Calculated properties

With RPBE on r²SCAN geometries, we obtain for interstitial beryllium diffusion in MoN [Pnma, #62] (lattice constants b < c < a) (remark: not checked against measurements; the perfect host can distort, which makes this less sure) an E_m in the (100) plane of 2.82 eV, an upper-bound activation energy for migration in three dimensions of 3.39 eV and a solution energy at the highest saddle point, relative to bulk Be of 4.78 eV.
With r²SCAN molecular dynamics, we obtain for one impact of a neutral 35 eV Ar atom on clean Cu(111) dosed with 9.1 Cl atoms per nm² (perpendicular incidence, impact site 0.1 Å from the centre of the largest hollow among the top atoms, path missing Cu (0.5 Å below the top) by 0.09 Å and Cu (2.5 Å below the top) by 1.39 Å, slab temperature 0 K, depth origin at the host's highest atom, increasing downward) (remark: one trajectory, not a mean) a distance between the projectile and the closest atom at time 38.1 fs of 2.70 Å, a distance between the projectile and the closest atom at time 54.5 fs of 3.01 Å, a distance between the projectile and the closest atom at time 69.4 fs of 3.08 Å, a distance between the projectile and the closest atom at time 84.1 fs of 3.33 Å, a distance between the projectile and the closest atom at time 98.6 fs of 3.67 Å and a distance between the projectile and the closest atom at time 113.1 fs of 4.08 Å.
With rev-vdW-DF2, we obtain for NbBr5 adsorbed on Si-terminated NbSi2(10-12) precovered with 5.2 I per nm² (1.53 nm² cell) (remark: an adsorbed state may be short-lived) a smallest bond length between Br of the adsorbate and Si of the surface of 2.59 Å and a maximum Nb–Br bond distance in the adsorbate of 2.71 Å.
Calculations on the gas-phase abstraction W((CH3)3CN)2(N(CH3)2)2 + H → W(CH3C(CH2)(CH3)N)((CH3)3CN)(N(CH3)2)2 + H2 with PW6B95-D3(BJ)//ωB97X-D3(BJ) (remark: the same calculation in ωB97M-V missed its lab check on transition metals' reaction enthalpies) yield a H(products) − H(reactants) at 298 K of -4.9 kJ/mol.